Calculated properties

| Formula | Case | Method | Remark | r_min(C–Co) measured from the solute [angstrom] | r_min(C–Si) measured from the solute [angstrom] | Q_Bader(C solute) [e] | Voronoi cell volume of the C solute [Å^3] |
|---|---|---|---|---|---|---|---|
| C substitution for Si at the Si-terminated CoSi2(111) ∥ bilayer graphene CSL interface | preferred site, 1 solute/1.10 nm², 3:7 surface cells, twisted by 10.9°, graphene strained by 0.1% and 0.1% in plane | r2SCAN+rVV10 | an idealized interface, with no sites tried inside the graphene | 1.83 | 2.02 | -1.15 | 13.9 |